{"formula": "Ru substituting for Si at the coincidence interface of C54 TiSi2(001) with Ru(0001)", "case": "solute areal density 1/(0.79 nm²), lattice-matched with 1:3 surface cells at a relative rotation of 29.9°, Ru lattice strained 2% and 1.4%, lattice parameters ordered a < b < c", "xc": "r2SCAN meta-GGA", "remark": "not checked against measurements; an idealized interface, with no sites tried inside the Ru", "min E_seg vs. substitutional solute in bulk TiSi2 (E_seg < 0: segregation favored) [eV]": -0.90}
{"formula": "bare TiN(100)", "case": "one impact of a neutral 25 eV Kr atom, incident along the normal, aimed at a point 0.1 Å from the highest Ti atom, on a line that passes 0.10 Å from Ti 0.2 Å below the top and 0.10 Å from N 2.2 Å below the top, slab at 0 K", "xc": "r2SCAN molecular dynamics", "remark": "not checked against measurements; one trajectory, not a mean", "outgoing kinetic energy of the scattered krypton projectile [eV]": 5.89, "reflected Kr energy as a percentage of its incident energy [%]": 23.6, "angle of emergence of the backscattered Kr from the normal [deg]": 5, "change in flight direction of the Kr projectile on reflection [deg]": 175}
{"formula": "(001) surface of monoclinic HfO2, hydroxylated with 7.6 bridging OH per nm²", "case": "reaction O-H* + (O)2SiCl2* → (O)3SiCl* + HCl (later ligand exchange; following O-H* + SiCl4 → O-SiCl3* + HCl and then O-H* + O-SiCl3* → (O)2SiCl2* + HCl; the grafted Si is bonded to three O of the surface), in-plane supercell area of 1.06 nm²", "xc": "RPBE//r2SCAN+rVV10", "remark": "not checked against measurements", "reaction energy to the separated products [eV]": 1.08, "ΔE_rxn,sep at the best site found [eV]": 0.54}
{"formula": "OH-terminated α-cristobalite SiO2(101) with 4.9 OH nm⁻² as single silanols", "case": "reaction O-H* + SiH3(NsBu2) → O-SiH2(NsBu2)* + H2 (first ligand exchange; NsBu2 = di-sec-butylamido), in-plane supercell area of 1.63 nm²", "xc": "HSE06-D3(BJ)//r2SCAN+rVV10", "slab LUMO energy relative to vacuum after the reaction step (any gaseous product removed) [eV]": -0.91}
{"formula": "[Ti(H3SiO4)2(OH)3(H2O)]⁻(aq)", "case": "octahedral, singlet, ligand bound by 2 O, protonated at O ×6; ligand, in any protonation state: silicate", "xc": "B3LYP-D4/C-PCM with no outer waters", "distance from the most positive H to its bonded O atom [Å]": 0.970, "ZPVE [kJ/mol]": 419.9, "coordination number of titanium": 6}
{"formula": "IrSi", "sg": "Pnma, No. 62", "case": "vacancy-mediated migration of K, at a Si lattice site with a paired Si vacancy, cell axes ordered b < a < c", "xc": "optB86b-vdW on r2SCAN geometries", "remark": "the same calculation in r2SCAN missed its lab check; the whole cell distorts, so it may depend on the cell's size; may not be converged with the cell's size; an upper bound", "diffusion activation energy at constant vacancy concentration [eV]": 0.29}
{"formula": "threefold-coordinated Ge (three Ge neighbours) with added NH2, close to the interface of Al2O3 on Ge(001)", "case": "0.5 Å inside the Ge from interface 2, where its bottom (001) surface meets Al2O3", "xc": "HSE06 hybrid DFT", "remark": "one site in one model; the site was built around H, so may be tight; a lower structure may be missing; its depth differs with its charge; not checked against measurements", "ΔE_rxn for passivation against N2 and H2 molecules at a mid-gap E_F of Ge (negative exothermic) [eV]": -0.97, "reaction energy for passivation by NH3 with release of 1/2 H2 (E_F at Ge mid-gap, negative = exothermic) [eV]": 0.14}
{"formula": "β-Si3N4(0001) with 6.0 Cl and 6.0 NH per nm²", "case": "etch step (*N)2(*NH)SiCl + HF(g) + HF(g) → (*N)2SiClF + *NH2 + HF(g) (HF breaking the Si-N back bond (to *NH), with a second HF as the proton's relay), 1.50 nm² cell", "xc": "RPBE//r2SCAN+rVV10", "remark": "not checked against measurements; the path runs on past a lower adduct", "energy of the separated products relative to the separated reactants [eV]": 1.77, "adsorbed product complex energy with respect to the isolated reactants [eV]": 1.68, "desorption energy of the gas-phase product [eV]": 0.09}